Compound  Case  Theory  Hf 5d component of the MO hosting the attached electron after geometry relaxation of the anion [%]  Hf 6s component of the MO hosting the attached electron after geometry relaxation of the anion [%]  Cl 3p component of the MO hosting the attached electron after geometry relaxation of the anion [%]  Residual weight of the relaxed anion's extra-electron orbital after projecting out the occupied free-atom shells [%]  r_rms of the extra electron's orbital in the relaxed anion [angstrom]
gaseous HfCl4(OH2)  name: aquatetrachlorohafnium  ωB97M-V//ωB97X-D3(BJ)  63  14  9  12  1.8